[HSE06 on r2SCAN geometries] a-InGaZnO₄ (cooling rate 270 K/ps), O atom (bonded to 2 In and 1 Zn; 2.84 Å from the defect) at an O vacancy (charge +2; the missing O was bonded to 1 In, 2 Ga and 1 Zn; nearest metals Ga at 2.1 Å, In at 2.2 Å, Ga at 2.3 Å, Zn at 2.4 Å and Ga at 3.6 Å) (remark: such values missed their lab check; a learned potential made the glass): C_Q(¹⁷O) = 5.64 MHz